amorphous LaAlO3, one Kr atom, at one cell's lowest site, centred 2.32 Å from the nearest atom of the undisturbed glass, closest contact Kr to O 2.80 Å, at rest / r²SCAN+rVV10 (remark: a learned potential made the glass; the energy may include a settling of the glass) / Bader charge of Kr: -0.01 e / largest displacement of an atom of the glass: 0.51 Å / strain energy of the glass: 0.40 eV